Q: What does r²SCAN give for the (10$\bar{1}$0) surface plane of Zr$_2$Fe$_3$Si (P6$_3$/mmc, #194) (8.5 Å thick film)?
A: The surface energy σ is 2.40 J m⁻².

Task: estimate the MACE-MPA-0 (machine-learned potential) result for the (100) surface of Ta4Ga2C (Pbam) (3.6 Å film).
Answer: surface energy σ 2.00 J m⁻²

Q: What does LDA give for the (010) surface plane of ordered Mg$_{0.5}$Cd$_{0.5}$Te (C2/m, #12) (6.3 Å thick film)?
A: The surface energy σ is 0.73 J m⁻².

Q: What does HSE give for the (110) surface plane of ScNi$_2$Zn (P4/mmm, #123) (8.8 Å thick film) (remark: doubtful: it includes the strain energy of another functional's geometry)?
A: The surface energy σ is 1.31 J m⁻².

Q: What does r²SCAN+SOC give for the (110) surface plane of WRu$_2$Si (P4/mmm, #123) (6.0 Å thick film)?
A: The surface energy σ is 2.70 J m⁻².

Q: What does CHGNet 0.3.0 (machine-learned potential) give for the (001) surface plane of FeCo$_4$Ni$_8$ (C2/m, #12) (10.1 Å thick film)?
A: The surface energy σ is 2.09 J m⁻².

Task: estimate the MS0 result for the (110) surface plane of Ru$_2$AuAl$_3$ (P4/mmm, #123) (4.3 Å thick film) (remark: doubtful: it includes the strain energy of another functional's geometry).
Answer: surface energy σ 2.10 J m⁻²

Task: estimate the LDA result for the (001) surface plane of iron (Fm$\bar{3}$m, #225) (6.8 Å thick film) (remark: doubtful: it includes the strain energy of another functional's geometry).
Answer: surface energy σ 4.39 J m⁻²
In experiments on Fe (phase not stated), the mean surface energy is 2 J/m² (at elevated temperature).

Q: What does SOGGA give for the (001) surface plane of indium(I) selenide (Cmcm, #63) (6.0 Å thick film) (remark: doubtful: it includes the strain energy of another functional's geometry)?
A: The surface energy σ is 0.31 J m⁻².

Q: What does SevenNet-0 (machine-learned potential) give for the (11$\bar{2}$0) surface plane of CaCu$_2$Al (R3m, #160) (6.3 Å thick film)?
A: The surface energy σ is 0.88 J m⁻².

Task: estimate the HSE result for the (100) surface plane of InAl$_8$ (I4/mmm, #139) (13.2 Å thick film) (remark: doubtful: it includes the strain energy of another functional's geometry).
Answer: surface energy σ 0.89 J m⁻²

Task: estimate the HISS result for the (110) surface plane of Sr$_2$MgSn (Fm$\bar{3}$m, #225) (8.5 Å thick film) (remark: doubtful: it includes the strain energy of another functional's geometry).
Answer: surface energy σ 0.58 J m⁻²

Q: What does GGA-PBEsol give for the (001) surface plane of ScBi$_3$S$_6$ (P2$_1$/m, #11) (11.0 Å thick film)?
A: The surface energy σ is 0.33 J m⁻².

Task: estimate the GGA-PBEsol result for the (0001) surface of Ti2VMo2 (R-3m) (13.5 Å film).
Answer: surface energy σ 2.53 J m⁻²

Task: estimate the r²SCAN result for the (101) surface plane of TiTaSi (P4/nmm, #129) (9.6 Å thick film).
Answer: surface energy σ 2.85 J m⁻²

Task: estimate the HSE result for the (110) surface plane of AgCu$_5$Zn$_4$ (P4/mmm, #123) (4.2 Å thick film) (remark: doubtful: it includes the strain energy of another functional's geometry).
Answer: surface energy σ 1.06 J m⁻²

Q: What does vdW-DF3-opt2 give for the (110) surface plane of Mo$_3$Cr (P4/mmm, #123) (8.7 Å thick film) (remark: doubtful: it includes the strain energy of another functional's geometry)?
A: The surface energy σ is 3.12 J m⁻².

Task: estimate the optPBE-vdW result for the (001) surface plane of CoPt$_2$ (Cmcm, #63) (9.5 Å thick film) (remark: doubtful: it includes the strain energy of another functional's geometry).
Answer: surface energy σ 2.14 J m⁻²

Task: estimate the PET-OMat-S (machine-learned potential) result for the (010) surface of Cu2GeS3 (Imm2) (22.1 Å film).
Answer: surface energy σ 0.28 J m⁻²

Q: What does GGA-PBEsol give for the (100) surface plane of PdAg$_2$F$_5$ (C2/c, #15) (10.0 Å thick film) (remark: doubtful)?
A: The surface energy σ is 0.17 J m⁻².

Q: What does r²SCAN+rVV10 give for the (110) surface plane of CoNiAs (F$\bar{4}$3m, #216) (9.5 Å thick film)?
A: The surface energy σ is 1.75 J m⁻².

Task: estimate the r²SCAN result for the (10$\bar{1}$0) surface plane of Y$_6$GaAs$_2$ (P$\bar{6}$2m, #189) (20.3 Å thick film).
Answer: surface energy σ 0.69 J m⁻²

Task: estimate the optB86b-vdW result for the (110) surface plane of zinc metatitanate (P$\bar{1}$, #2) (11.7 Å thick film) (remark: doubtful: it includes the strain energy of another functional's geometry).
Answer: surface energy σ 1.09 J m⁻²

Task: estimate the HISS+SOC result for the (010) surface of Ag2SiTe3 (Cc) (19.9 Å film) (remark: doubtful: it includes the strain energy of another functional's geometry).
Answer: surface energy σ 0.33 J m⁻²

Task: estimate the GGA-PBEsol result for the (001) surface plane of CaAgF$_4$ (I4$_1$/a, #88) (10.1 Å thick film).
Answer: surface energy σ 0.34 J m⁻²

Task: estimate the r²SCAN+rVV10 result for the (110) surface plane of TaMoNiAl (F$\bar{4}$3m, #216) (8.7 Å thick film).
Answer: surface energy σ 2.57 J m⁻²

Q: What does LDA give for the (010) surface plane of BaZn$_2$Sb$_2$ (Pnma, #62) (9.0 Å thick film) (remark: doubtful: it includes the strain energy of another functional's geometry)?
A: The surface energy σ is 0.71 J m⁻².

Q: What does r²SCAN give for the (110) surface plane of Sc$_2$PtPd (Fm$\bar{3}$m, #225) (13.8 Å thick film)?
A: The surface energy σ is 1.29 J m⁻².

Task: estimate the r²SCAN+rVV10 result for the (11$\bar{2}$0) surface plane of NiAs-type cobalt monoantimonide (5.7 Å thick film) (remark: doubtful).
Answer: surface energy σ 1.59 J m⁻²

Task: estimate the LDA result for the (10$\bar{1}$0) surface plane of Zr$_2$NiP$_2$ (P6$_3$/mmc, #194) (13.0 Å thick film) (remark: doubtful: it includes the strain energy of another functional's geometry).
Answer: surface energy σ 2.56 J m⁻²

Task: estimate the GGA-PBEsol result for the (100) surface plane of CaAg$_2$Sn (Pmmn, #59) (12.2 Å thick film).
Answer: surface energy σ 0.82 J m⁻²

Q: What does GGA-PBEsol give for the (11$\bar{2}$0) surface plane of HfPd$_4$Al$_3$ (R$\bar{3}$m, #166) (8.8 Å thick film)?
A: The surface energy σ is 1.45 J m⁻².